Computed values

According to r2SCAN+rVV10, a freestanding (011)-oriented Hf0.5Zr0.5O2 thin film 8 cation layers thick, cut from the ferroelectric orthorhombic Pca2_1 phase (c-axis polarization, alternating hafnium and zirconium planes, H2O uptake of 4 per 37 Å² per side) (remark: not checked against measurements; some molecules are loosely bound and turn easily; sensitive to the arrangement of H) has a vacuum level of the positively polarized surface relative to the negatively polarized surface of -1.88 eV.
At the r2SCAN+rVV10 level, a free-standing (101) film of 6 cation layers cut from polar orthorhombic (Pca21) HfO2 (polar axis c, bare) (remark: not checked against measurements; it may have no barrier to the lower form; only metastable) shows a vacuum level of the positively polarized surface relative to the negatively polarized surface of -2.09 eV.
At the LDA on r2SCAN+rVV10 geometries level, a freestanding (111)-oriented ZrO2 thin film 5 cation layers thick, cut from the ferroelectric orthorhombic Pca2_1 phase (c-axis polarization, 4 H2O added to each side of the slab, in-plane cell area 46 Å²) (remark: not checked against measurements; some molecules are loosely bound and turn easily; sensitive to the arrangement of H) shows a vacuum level of the positively polarized surface relative to the negatively polarized surface of -2.94 eV.